HfSn3O8 (space group P-4m2, No. 115), uniaxially strained by -0.5% along [001] / PBEsol / static relative permittivity: 10.3
Cd2Mg2STe2Se (space group Amm2) / PBEsol (remark: doubtful) / average high-frequency dielectric constant: 6.422 / static refractive index n(0) averaged over directions: 2.534